Simulation summary

HSEsol gives MoBr2Cl4 [No. 2] a volume of 27.4 Å³ per atom.